DFT results

r²SCAN + Landauer transport run on (011) twin boundary containing interstitial B atoms in TiSi2 (Strukturbericht C54), 3.53 solute atoms per nm², with a the shortest axis and c the longest (remark: this method missed its lab check on pure metals' clean boundaries; may not be converged) finished: added area-specific resistance vs. the undoped boundary = 1.12 fΩ m², areal resistance = 1.94 fΩ m², average probability of electron reflection = 54.3 %, conductance per area from the Landauer formula = 0.2793 ×10¹⁵ S/m²
LDA + Landauer transport run on Co at a (20-21)[1-210] STGB in hcp Ru, substituting for Ru, 1.39 solute atoms per nm² (remark: the same calculation in r2SCAN missed its lab check on pure metals' clean boundaries; what a magnetic solute adds depends strongly on the functional; the functionals differ on the solute's moment; may not be converged; its magnetic state is unsure) finished: added area-specific resistance vs. the undoped boundary = 0.016 fΩ m², areal resistance = 0.483 fΩ m², average probability of electron reflection = 42.0 %, conductance per area from the Landauer formula = 0.8703 ×10¹⁵ S/m²
PBEsol + Landauer transport run on H at the Σ5 (310)[001] symmetric tilt grain boundary in bcc Mo, interstitial, 3.19 solute atoms per nm² (remark: the same calculation in r2SCAN missed its lab check on pure metals' clean boundaries) finished: added area-specific resistance vs. the undoped boundary = 0.063 fΩ m², areal resistance = 0.700 fΩ m², average probability of electron reflection = 47.0 %, conductance per area from the Landauer formula = 0.6715 ×10¹⁵ S/m²
r²SCAN + Landauer transport run on Ag at the Σ19 (331)[1-10] symmetric tilt grain boundary in fcc Cu, substituting for Cu, 0.9 solute atoms per nm² (remark: this method missed its lab check on pure metals' clean boundaries; may not be converged) finished: added area-specific resistance vs. the undoped boundary = 0.015 fΩ m², areal resistance = 0.270 fΩ m², average probability of electron reflection = 23.8 %, conductance per area from the Landauer formula = 0.8812 ×10¹⁵ S/m²
PBEsol + spin-orbit coupling + Landauer transport run on sulfur impurity at the Σ5 (210)[001] symmetric tilt boundary in fcc iridium, substituting for Ir, 3.03 solute atoms per nm² (remark: the same calculation in r2SCAN missed its lab check on pure metals' clean boundaries; the solute changed the boundary's structure; may not be converged) finished: added area-specific resistance vs. the undoped boundary = 0.313 fΩ m², areal resistance = 0.809 fΩ m², average probability of electron reflection = 61.3 %, conductance per area from the Landauer formula = 0.7576 ×10¹⁵ S/m²
PBEsol + Landauer transport run on Ag substituting for Al at the Σ3 (112)[1-10] symmetric tilt grain boundary in CsCl-type RuAl, 1.15 solute atoms per nm² (remark: the same calculation in r2SCAN missed its lab check on pure metals' clean boundaries; a lower, rearranged form isn't counted; may not be converged) finished: added area-specific resistance vs. the undoped boundary = 0.079 fΩ m², areal resistance = 0.701 fΩ m², average probability of electron reflection = 48.9 %, conductance per area from the Landauer formula = 0.6979 ×10¹⁵ S/m²
LDA + Landauer transport run on substitutional Mn on Ni sites at the Σ3 (111)[1-10] STGB in CsCl-structured NiAl, 7.04 solute atoms per nm² (remark: the same calculation in r2SCAN missed its lab check on pure metals' clean boundaries; what a magnetic solute adds depends strongly on the functional; may not be converged) finished: added area-specific resistance vs. the undoped boundary = 0.428 fΩ m², areal resistance = 1.11 fΩ m², average probability of electron reflection = 54.5 %, conductance per area from the Landauer formula = 0.4935 ×10¹⁵ S/m²
LAK + Landauer transport run on MnP-type NiSi (110) twin boundary with Cl in place of Ni, 1.47 solute atoms per nm² (remark: the same calculation in r2SCAN missed its lab check on pure metals' clean boundaries; may not be converged) finished: added area-specific resistance vs. the undoped boundary = 0.48 fΩ m², areal resistance = 1.66 fΩ m², average probability of electron reflection = 49.9 %, conductance per area from the Landauer formula = 0.3003 ×10¹⁵ S/m²
PBEsol + Landauer transport run on interstitial oxygen in the asymmetric (-5 -3 4)/(-3 2 1) boundary with 31° misorientation in θ-phase CuAl2, site ranked 2 of 88 from the most stable by a learned potential, 0.91 solute atoms per nm² (remark: the same calculation in r2SCAN missed its lab check on pure metals' clean boundaries) finished: added area-specific resistance vs. the undoped boundary = 0.059 fΩ m², areal resistance = 0.990 fΩ m², average probability that an electron coming from the (-5 -3 4) grain is reflected = 50.0 %, average probability that an electron coming from the (-3 2 1) grain is reflected = 48.4 %, conductance per area from the Landauer formula = 0.4972 ×10¹⁵ S/m²
r²SCAN + Landauer transport run on B-decorated Σ3(112)/[1-10] STGB in fcc-Rh, interstitial, 5.65 solute atoms per nm² (remark: this method missed its lab check on pure metals' clean boundaries; the functionals differ widely on the added resistance; may not be converged) finished: added area-specific resistance vs. the undoped boundary = 0.014 fΩ m², areal resistance = 0.382 fΩ m², average probability of electron reflection = 46.9 %, conductance per area from the Landauer formula = 1.228 ×10¹⁵ S/m²